DFT results

monoclinic Mo2Nb2Se3S3 (space group Pm) by PET-OMat-S (machine-learned potential) => formation enthalpy -0.76 eV atom⁻¹